compound; space group; method; result
half-Heusler HfCoSb; -; r²SCAN; "theoretical density 10.89 g/cm^3; energy relative to competing phases -258 meV/atom; crystal binding energy relative to isolated atoms 5.24 eV/atom"
CsAcO2; #160; GGA-PBEsol; theoretical density 7.30 g/cm^3
LaAu2; #139; r²SCAN; "theoretical density 12.31 g/cm^3; energy relative to competing phases 48 meV/atom; crystal binding energy relative to isolated atoms 4.43 eV/atom; DOS at the Fermi level 0.50 per eV per atom"
KNaTiO3; #107; r²SCAN; "theoretical density 3.11 g/cm^3; energy relative to competing phases 88 meV/atom; crystal binding energy relative to isolated atoms 5.11 eV/atom"
CsBrO3 (caesium bromate); #160; r2SCAN+rVV10; "theoretical density 4.51 g/cm^3; energy relative to competing phases 108 meV/atom; crystal binding energy relative to isolated atoms 2.92 eV/atom"
CaHg5Zn2; #71; r²SCAN; "theoretical density 10.78 g/cm^3; energy relative to competing phases 96 meV/atom; crystal binding energy relative to isolated atoms 1.06 eV/atom; DOS at the Fermi level 0.34 per eV per atom"
Ra3SrBi2; #71; GGA-PBEsol; "theoretical density 7.25 g/cm^3; DOS at the Fermi level 0.66 per eV per atom"
AgNbMoO6; #46; r²SCAN; "theoretical density 4.56 g/cm^3; energy relative to competing phases 69 meV/atom; crystal binding energy relative to isolated atoms 5.59 eV/atom"